[DFT (PBEsol)] O-for-N substitution at the Σ = 5 (310)[001] symmetric tilt GB in rock-salt-structured TiN, 1 solute atom per 0.57 nm² (remark: not checked against measurements): segregation energy from a substitutional site in bulk TiN (negative if bound) (most stable site) = -0.64 eV